Simulation summary

| compound | system | method | remark | core-level Hf 4f7/2 binding-energy shift (relative to the substrate's own line) [eV] |
|---|---|---|---|---|
| amorphous HfO2 surface with OH at an areal density of 6.7 nm⁻² | surface Hf atom (bonded to 6 O, and to N of the adsorbate; 3.3 Å below the adsorbate-free surface's top heavy atom) beside intact adsorbed 1,2,4-triazole, surface coverage 0.84 nm⁻² | PBEsol ΔSCF on r2SCAN+rVV10 geometries | its lab check passed, but had no case like this; one small patch, and a learned potential made the glass; less sure for a transition metal in a compound | 0.27 |